DFT results

When the (100) surface of MnFe7 (Cmmm) (5.6 Å film) is calculated with DFT-PBEsol, the ⟨d_NN⟩ is 2.379 Å, the slab thickness d between the centres of the outermost atoms is 4.630 Å and the shortest nearest-neighbor distance is 2.336 Å.

We ran DFT-PBEsol on a (10-10)-oriented slab of FePt2 (approximately 13 Å thick, with Ru on the outermost Fe sites) and found that its ⟨d_NN⟩ is 2.587 Å, its vertical height h between the lowest and highest atoms is 10.94 Å and its first-neighbor distance from a substitutional site to the film's host atoms is 2.564 Å.